{"compound": "amorphous InGaZnO_x (In/Ga/Zn molar ratio 1/2/1)", "system": "O atom (bonded to 2 In and 1 Ga; 2.86 Å from the defect) at an O vacancy holding two H (charge +2; as one H on metal and a hydroxyl; the missing O was bonded to 2 In, 1 Ga and 1 Zn; nearest metals Zn at 2.0 Å, Ga at 2.1 Å, In at 2.5 Å, In at 2.9 Å and Ga at 3.2 Å)", "method": "HSE06 on r²SCAN geometries", "remark": "such values missed their lab check; a learned potential made the glass", "¹⁷O quadrupolar coupling constant C_Q [MHz]": 4.98}
{"compound": "amorphous InGaZnO4 quenched at 3 K/ps", "system": "O atom (bonded to 1 In and 2 Ga; 3.81 Å from the defect) at interstitial H (charge -1; as a hydroxyl; nearest metals Ga at 2.3 Å, Ga at 2.5 Å, In at 2.7 Å, In at 2.9 Å and Ga at 2.9 Å)", "method": "HSE06 on r²SCAN geometries", "remark": "such values missed their lab check; a learned potential made the glass; it may ionize in a larger cell; metals trap two of the electrons, and in HSE06 such forms are almost never as stable as charge +1; includes a lasting rearrangement of the glass", "¹⁷O quadrupolar coupling constant C_Q [MHz]": 6.02}
{"compound": "amorphous InGaZnO_x (In/Ga/Zn molar ratio 2/2/1)", "system": "O atom (bonded to 1 In, 1 Ga and 1 Zn; to 1 In, 1 Ga and 2 Zn without the defect; 3.99 Å from the defect) at interstitial H (charge +1; as a hydroxyl; nearest metals In at 2.4 Å, In at 2.6 Å, Ga at 2.7 Å, In at 3.1 Å and In at 3.3 Å)", "method": "LAK on r²SCAN geometries", "remark": "such values missed their lab check; a learned potential made the glass; includes a lasting rearrangement of the glass", "¹⁷O quadrupolar coupling constant C_Q [MHz]": 3.20}
{"compound": "amorphous In-Ga-Zn oxide (In:Ga:Zn = 5:1:3)", "system": "O atom (bonded to 2 In, 1 Ga and 1 Zn; 3.13 Å from the defect) at interstitial H (charge +1; as a hydroxyl; nearest metals In at 2.6 Å, Zn at 2.6 Å, In at 2.6 Å, In at 2.6 Å and In at 2.7 Å)", "method": "HSE06 on r²SCAN geometries", "remark": "such values missed their lab check; a learned potential made the glass", "¹⁷O quadrupolar coupling constant C_Q [MHz]": -2.67}